Computed values

[PBE0-D3(BJ)//ωB97X-D3(BJ)] gas-phase dissociative electron attachment e⁻ + SeMe(NiPr2) → Se(NiPr2) + CH3⁻ (remark: not checked against measurements): thermodynamic energy threshold E_thr at 0 K = 2.15 eV